r²SCAN+rVV10 gives Co replacing Pb in α-lead dioxide (1 in 8) a substitutional energy of 1.30 eV.

DFT-r2SCAN gives the tetragonal Cd4SnSe5(100) surface in #139 (8.1 Å film) a computed band gap of 1.37 eV.

DFT-r2SCAN gives Re substituting for Ta in Ba2BiTaO6 in R-3 (1 in 4) a cell parameter a of 6.087 angstrom, a lattice parameter c of 14.67 angstrom, an average nearest-neighbor distance at the 6-coordinate dopant site of 1.977 angstrom and a ΔV_atom/V_atom of -0.541 %.

DFT-r2SCAN predicts that monoclinic ordered Hf0.5Ti0.5Au in #12 has a compression modulus of 148 GPa.

DFT-r2SCAN predicts that a neutral Pt vacancy defect in cubic Ca2PtAu in #225 (32-atom cell) has a D(E) averaged from about 0.4 eV below to about 0.4 eV above E_F of 0.465 states/eV per atom.

MS-B86bl predicts that a 2D slab of rhombohedral Cu2MoCl6 in #148 (1 layer) has a computed band gap of 0.00 eV.

optB88-vdW predicts that Sb replacing Sn (next to 2 Si and 2 Sn) in triclinic ordered Si0.5Sn0.5 in #1 (1 in 16) (remark: doubtful: it includes the strain energy of another functional's geometry) has a substitutional energy of 0.40 eV.

DFT (LDA) gives a 2D slab of trigonal hafnium molybdate in #164 (1 layer) (remark: doubtful) a harmonic mean of the directional hole effective masses of 5.545 m_e.

DFT-r2SCAN predicts that rhombohedral In4Bi3SbO8 in #166 has an alloy formation enthalpy from the R-3m parent compounds InBiO2 and InSbO2 of -3.652 meV per atom.

r²SCAN+SOC gives As replacing Te (next to 2 Hg and 2 Zn) in orthorhombic ordered Hg0.25Zn0.75Te in #25 (1 in 16) (remark: doubtful: it includes the strain energy of another functional's geometry) a substitutional energy of 0.86 eV.

DFT-r2SCAN gives a neutral Ca vacancy defect (site 2 of 2) in rhombohedral Ca2IrB in #160 (28-atom cell) a D(E) averaged from about 0.4 eV below to about 0.4 eV above E_F of 0.548 states/eV per atom.

MS-PBEl predicts that the orthorhombic ScTiN(100) surface in #62 (10.6 Å film) (remark: doubtful: it includes the strain energy of another functional's geometry) has a surface energy σ of 1.65 J m⁻².

DFT-PBEsol predicts that Sr substituting for Ba in BaPd2SnSb in P-1 (1 in 6) has a cell parameter a of 4.653 angstrom, a b-axis lattice constant of 4.653 angstrom, a lattice parameter c of 10.81 angstrom, an average nearest-neighbor distance at the 18-coordinate dopant site of 3.601 angstrom and a ΔV_atom/V_atom of -0.708 %.

Experiment gives La2Se3 (I-43d) a band gap of 2.3 eV. DFT-HSE06 gives monoclinic lanthanum(III) selenide in #11 a computed largest gap near E_F of 1.481 eV and a computed energy gap between occupied and unoccupied states of 1.481 eV.

DFT-PBEsol gives Ga replacing Ni (next to 4 Fe and 8 Ni) in triclinic Fe4Pt4Ni5 in #2 (1 in 10) a D(E) averaged from about 0.4 eV below to about 0.4 eV above E_F of 0.933 states/eV per atom, a spin polarisation of the electronic states near the Fermi level of -44.31 %, a total magnetization of the cell of 30.54 μ_B and a maximum site-projected spin moment of 2.900 μ_B.

DFT-HSE06 gives orthorhombic Pt6Cu2Zn in #69 a computed band gap of 0.00 eV.

DFT (LDA) gives the stannite CuZn2InS4(100) surface in #121 (10.8 Å film) a computed smallest direct gap of 1.346 eV.

DFT-r2SCAN predicts that Hf substituting for Sc (site 4 of 4) in YSc4AlN6 in Pm (1 in 16) has a cell parameter a of 4.579 angstrom, a b-axis lattice constant of 4.549 angstrom, a lattice parameter c of 7.062 angstrom, an average nearest-neighbor distance at the 6-coordinate dopant site of 2.226 angstrom and a ΔV_atom/V_atom of 0.293 %.

SCAN+rVV10 predicts that the (100) surface of KMnCl3 in P4/mbm (10.3 Å film) (remark: not the ground state) has a maximum site-projected spin moment of 4.559 μ_B.

r²SCAN+rVV10 predicts that Te substituting for Cl (site 4 of 4) in Li3CuCl4 in R3m (1 in 16) has a total magnetization of the cell of 1 μ_B and a maximum site-projected spin moment of 0.224 μ_B.

DFT-PBEsol predicts that tetragonal Ta2Ir5RuSi4 in #139 has a compression modulus of 289 GPa.

DFT-PBEsol gives RhPt2Zn in I4/mmm a D(E) averaged from about 0.2 eV below to about 0.2 eV above E_F of 1.238 states/eV per atom, a Fermi velocity averaged over the Fermi surface of 2.287 10⁵ m/s, a spin polarisation of the electronic states near the Fermi level of 2.09 %, a Hill-averaged shear modulus G_H of 77.24 GPa, a polycrystalline Young's modulus (Hill) of 209.4 GPa and a c11 of 310.6 GPa.

DD-RSH-CAM gives rhombohedral CsICl6 in #166 a computed largest gap near E_F of 3.877 eV and a computed energy gap between occupied and unoccupied states of 3.877 eV.

DFT-r2SCAN predicts that the orthorhombic In2MnTeO8(100) surface in #65 (9.9 Å film) has a surface energy σ of 1.83 J m⁻².